Q: What does r2SCAN give for an In atom (bonded to 5 O at 2.07 to 2.37 Å) in low-density amorphous InGaZnO₄ (4.75 g/cm³) (melt-quench model no. 5, without defects) (remark: such values missed their lab check, which had only other elements; a learned potential made the glass)?
A: The nuclear quadrupole interaction constant C_Q(¹¹⁵In) is 253 MHz and the η (EFG) is 0.62.